Calculated properties

Cs2AgCl (Cmcm, #63), neutral V_Cs (7-fold site), 40-atom host supercell, chemical potentials taken from the elemental phases / r²SCAN (remark: doubtful) / energy of formation: 1.32 eV
Bi3GaO6 (P21/c) / HSE (remark: doubtful) / hole effective mass (harmonic mean over directions): 2.070 m_0
Zr5GaSn2 (C2/c, #15) / r²SCAN / lattice parameter a: 12.48 Å / b-axis lattice constant: 11.19 Å / c: 5.522 Å
MgScZr2C (P4/mmm, #123), In_Mg, sublattice concentration 1/8 / HISS / density of states within about 0.4 eV of the Fermi energy: 0.357 states/eV per atom
CaZrP2 (R3m, #160), (11-20) surface plane, 7.6 Å thick / GGA-PBEsol (remark: doubtful: the gap is so narrow that the bands may be crossed or inverted) / calculated E_g: 0.07 eV
NbCr4Ga (F-43m, #216) / HSE / density of states within about 0.4 eV of the Fermi energy: 0.361 states/eV per atom
Ag4Al3 (P1), neutral B interstitial, 28-atom cell, Al-rich / SevenNet-l3i5 (machine-learned potential) / energy of formation: 1.17 eV
Mg5Y3 (Cmmm, #65), Ca_Mg (site 3 of 3), sublattice concentration 1/20 / r2SCAN+SOC / density of states within about 0.4 eV of the Fermi energy: 0.786 states/eV per atom
In2GaP2Sb (I-4m2, #119), (100) surface plane, 4.2 Å thick / r²SCAN / average nearest-neighbor distance: 2.450 Å / separation of the film's two opposite outermost atomic planes: 5.463 Å / minimum atomic pair distance r_min: 2.278 Å
Fe2Co3Ga (P-3m1), (10-10) surface, 10.3 Å film / GGA-PBEsol / density of states within about 0.2 eV of the Fermi energy: 0.596 states/eV per atom / spin polarisation in the vicinity of the Fermi level: -32.00 % / highest spin magnetic moment among all atomic sites: 2.937 μB
Mg4Au3As (R-3m, #166) / GGA-PBEsol / density of states within about 0.2 eV of the Fermi energy: 0.298 states/eV per atom
Ta2VO6 (P42/mnm, #136), Lu_Ta, sublattice concentration 1/8 / r2SCAN+D3(BJ) (remark: not the ground state) / ΔE_sub: -2.17 eV
Y3Pt2Si3 (Cmcm) / MACE-MPA-0 (machine-learned potential) / enthalpy of formation: -1.12 eV atom⁻¹
TiVIn (I4mm, #107) / GGA-PBEsol / Poisson's ratio (Hill): 0.293 / longitudinal wave speed c_L in a polycrystal: 5.402 km s⁻¹ / transverse sound velocity v_t of the polycrystalline aggregate: 2.923 km s⁻¹ / Debye temperature from elastic constants: 380.0 K
K2BaCd2Te4 (C2/m, #12) / SevenNet-0 (machine-learned potential) / lowest Γ-point phonon frequency excluding acoustic modes (imaginary reported as negative): 31.44 1/cm
Mg2Mo3O8 (P63mc), Fe substituting for Mg (4-fold site), 1 in 4 / AM05 (remark: doubtful: it includes the strain energy of another functional's geometry) / ΔE_sub: 3.74 eV
CsAgAu2Se2 (C2/m, #12), neutral Se_Ag, supercell of 36 atoms / HSEsol / calculated maximum gap around the Fermi energy: 2.101 eV / net spin magnetization integrated over the cell: 1 μB / highest spin magnetic moment among all atomic sites: 0.105 μB
ordered Ga0.8Al0.2Sb (I-4, #82), (100) surface plane, 19.4 Å thick / GGA-PBEsol / calculated E_g: 0.69 eV [measured: Ga0.8Al0.2Sb (alloy, F-43m): band gap = 0.94 eV (300 K, cast ingot, p-type 8.6e17 to 2.8e18 cm-3, optical)]
Hf5Ga2N3 (R-3m, #166) / GAM / density of states within about 0.4 eV of the Fermi energy: 0.323 states/eV per atom
CoPtNi2 (I-4m2, #119) / EAM (force field) (remark: without LO-TO splitting) / highest Γ-point phonon frequency: 283 1/cm
CsICl6 (R-3m, #166), (11-20) surface plane, 10.0 Å thick / HSE / ionization energy: 7.71 eV
Hf5Rh4Cu (P4/mmm), neutral Cu-on-Rh antisite (next to 1 Cu, 8 Hf and 5 Rh), 40-atom cell, from the pure elements / MS1 (remark: doubtful: it includes the strain energy of another functional's geometry) / energy of formation: 1.39 eV
Cr2Mn3Al (P4/mmm, #123) / r²SCAN / atomic volume: 11.2 Å³ per atom
Ba2ZrFeO6 (I4/mmm, #139) / HSE / density of states within about 0.4 eV of the Fermi energy: 0.134 states/eV per atom / spin polarisation in the vicinity of the Fermi level: 99.75 % / highest spin magnetic moment among all atomic sites: 3.759 μB